[r2SCAN+rVV10] hydroxylated monoclinic HfO2(-111), with 2.3 terminal OH and 2.3 bridging OH per nm², reaction Ni(CO)4 → Ni(CO)3* + CO (neutral ligand's displacement), 1.31 nm² cell: r(Ni-O), bond formed, in the product geometry = 2.14 Å